DFT (r2SCAN) predicts that BN (F-43m) (in shear on (111) along [11-2], other stresses relaxed) has a shortest B-N distance (among the unstrained crystal's neighbours, at the highest stress) of 1.51 Å and a longest B-N distance (among the unstrained crystal's neighbours, at the highest stress) of 1.70 Å.